formula; space group; system; functional; ΔE vs. the undeformed cell [meV per atom]; mean in-plane stress σ∥ (positive = tensile) [GPa]
MgCdZn4O6; P3, no. 143; +1.5% equibiaxial strain in (0001); r2SCAN; 3.042; 2.916